Calculations on substitutional Mg on the Ga site at a perfect screw dislocation in gallium(III) arsenide [No. 216] (Burgers vector 1/2⟨110⟩, line along ⟨110⟩, core structure: glide set, reconstructed with a double period, one defect per 16.0 Å of line) with dielectric-dependent r2SCAN hybrid on r2SCAN geometries (remark: the same calculation in r2SCAN missed its lab check in Si) yield an Eb to the dislocation (q = -1, Eb > 0 attractive) of 0.53 eV.
With DFT-PBEsol, we obtain for Sn on Ta's site at the 1/2⟨111⟩ screw dislocation in Ta [Im-3m] (Burgers vector 1/2⟨111⟩, line along ⟨111⟩, one defect per 8.5 Å of line) (remark: the same calculation in r2SCAN missed its lab check) a defect–dislocation interaction energy, with attraction counted as positive of 0.12 eV.
With HSE06 on r2SCAN geometries, we obtain for Bi dopant on the Si lattice site at the positive (interstitial) Frank partial in elemental silicon [No. 227] (Burgers vector 1/3⟨111⟩, line along ⟨110⟩, fault plane (111), core structure: 5/7 ring, with every atom fourfold, one defect per 15.4 Å of line) (remark: the same calculation in r2SCAN missed its lab check) a binding energy to the dislocation (positive = attractive) at a Fermi level 0.19 eV above the VBM of 0.72 eV and a binding energy to the dislocation (positive = attractive) at a Fermi level 0.8 eV above the VBM of 0.80 eV.
Calculations on S solute substituting for Mo at the 71° mixed dislocation with Burgers vector 1/2⟨111⟩ in molybdenum [No. 229] (dislocation with b = 1/2⟨111⟩ lying along ⟨111⟩ in the (110) slip plane, defect–image distance 8.1 Å along the line) with r2SCAN on PBEsol geometries (remark: this method missed its lab check in other metals) yield a defect–dislocation interaction energy, with attraction counted as positive of 2.05 eV.